DFT results

Q: What does r2SCAN+rVV10, for the best-conducting or the mean polarisation give for Er7Ga2Si6 (space group Immm) (wavelength: 633, thickness: 10) (remark: above a zero of ε1 at 1.39 eV that is too damped to count)?
A: The lowest plasmon energy for the most conductive or the average polarisation is 15.44 eV.

Task: estimate the PBEsol result for NaBa4Be2Ti2B6O18Cl3 (space group P42nm).
Answer: ΔE_f -2.75 eV/atom

Q: What does PBEsol give for ScAl3N4 (space group Pmn21)?
A: The bulk modulus B is 183 GPa.

Q: What does r2SCAN+DMFT at 600 K with J = 0.5 eV and a fixed double counting give for BaFe2As2 (space group I4/mmm) (j: 0.5, double counting: fixed, bands: r2scan, kelvin: 600)?
A: The resistivity change with the assumed scattering rate scaled by 0.1 is 64 %.

Q: What does r2SCAN give for Cu2Si2As3P (space group Pmn21)?
A: The smallest principal value of the plasma frequency tensor is 2.80 eV, the largest plasma energy ħω_p along any direction is 4.10 eV, the ρ_0λ is 23.5 10⁻¹⁶ Ω m², the minimum ρλ over the transport axes is 15.8 10⁻¹⁶ Ω m², the resistivity–mean free path product along the least favorable axis is 32.5 10⁻¹⁶ Ω m² and the √⟨v_F²⟩ is 4.83 10⁵ m/s.

Q: What does r2SCAN+U give for Mg2Ni3O6 (space group C2) (temperature: 300)?
A: The relative weight of four-phonon processes in the scattering of heat-conducting phonons at 300 K (r2SCAN+U Boltzmann transport) is 7.7 % and the r2SCAN+U BTE phonon MFP at 50% thermal conductivity accumulation at 300 K is 16.7 nm.

Q: What does r2SCAN, for the best-conducting or the mean polarisation give for (NH4)4NbW4O15 (space group P-4)?
A: The lowest plasmon energy for the most conductive or the average polarisation is 1.99 eV.

Task: estimate the optB86b-vdW result for Bi(OH)Te·2H2O (space group Cm).
Answer: net spin moment 0.00 μB per atom

Q: What does G0W0@r2SCAN give for In2SiSe (space group I-42d) (start: r²SCAN, carriers: electrons)?
A: The G₀W₀ conduction-band effective mass in the light-mass direction is 0.07 m0, the largest principal electron effective mass (G₀W₀) is 0.08 m0, the assured DOS mass m_d* for electrons from G₀W₀ is 0.07 m0, the electron Fermi-surface complexity factor from one-shot GW is 0.9 and the assured G₀W₀ conduction-band complexity factor is 0.9.

Task: estimate the r2SCAN result for the (10-11) face of MnRhSn (space group P63/mmc).
Answer: WF 4.32 eV

Q: What does r2SCAN+U give for CuAuAl2O4 (space group P-6m2)?
A: The net spin moment is 0.00 μB per atom.

Task: estimate the G0W0@r2SCAN result for TaMo (space group Cmmm).
Answer: hot-electron lifetime at 2 eV (G0W0) 16.9 fs, electron IMFP at 2 eV (G0W0) 10.3 nm, electron IMFP at 5 eV (G0W0) 1.1 nm, τ_h at 2 eV (G₀W₀) 5.5 fs and G0W0 hole inelastic mean free path at 2 eV 1.7 nm